DFT results

One impact of a neutral 35 eV Ar atom on fluorinated monoclinic HfO₂(1̄11) at a coverage of 18.3 F nm⁻² (incident along the normal, aimed at a point 0.1 Å from the highest atom, which is F, on a line that passes 0.08 Å from F 1.8 Å above the top and 0.69 Å from Hf at the top, slab at 0 K) was studied in r2SCAN molecular dynamics (remark: the total energy wasn't well conserved; one trajectory, not a mean), where its kinetic energy of the atoms that stay (at the run's end, after 532 fs) equals 4.52 eV, its gain in potential energy (at the run's end, after 532 fs) equals 12.66 eV and its energy carried off by the damping that stands for the surrounding solid (at the run's end, after 532 fs) equals 13.97 eV.

Within r2SCAN molecular dynamics, one impact of a neutral 25 eV Ar atom on initially bare TiN(100), after 2.8 exchanges per nm² of N for 3 Cl (incident along the normal, aimed at a point 0.1 Å from the highest Ti atom, on a line that passes 0.10 Å from Ti at the top and 0.09 Å from N 1.9 Å below the top, slab at 0 K) (remark: one trajectory, not a mean) is found to have a kinetic energy of the atoms that stay (at the run's end, after 264 fs) of 7.45 eV, a gain in potential energy (at the run's end, after 264 fs) of 9.91 eV and an energy carried off by the damping that stands for the surrounding solid (at the run's end, after 264 fs) of 4.58 eV.